DFT results

## oxygen vacancy with incorporated nitrogen near the interface between amorphous HfO2 and the amorphous SiO2 beneath it, 1.2 Å from interface 1 on the amorphous HfO2 side
HSE06 results
remark: one site in one model; the passivant doesn't stay bonded at the defect; includes a wider rearrangement of the stack; an unsure charge correction; this method missed its lab check
(+5/+2) charge transition level above the a-HfO2 VBM: 1.65 eV

## oxygen vacancy with incorporated nitrogen near the interface between amorphous HfO2 and the amorphous Al2O3 beneath it, 0.1 Å from interface 1 on the amorphous Al2O3 side
HSE06 results
remark: one site in one model; a metastable level; the defect moves or rebonds away from this site; includes a wider rearrangement of the stack; an unsure charge correction; its depth differs with its charge; this method missed its lab check
(+4/+3) charge transition level above the a-HfO2 VBM: 1.64 eV

## N_O defect near the interface between amorphous HfO2 and the amorphous InGaZn4O7 beneath it, 6.5 Å from interface 2 in a-InGaZn4O7, coordinated by 1 Ga, 1 In and 2 Zn
HSE06 results
remark: one site in one model; a metastable level; the glass itself may hold the carrier; includes a wider rearrangement of the stack; not converged with the cell's size; an unsure charge correction; this method missed its lab check
(+3/+2) charge transition level above the a-HfO2 VBM: 1.86 eV
trap depth below the conduction band of amorphous HfO2, +3/+2 transition: 3.70 eV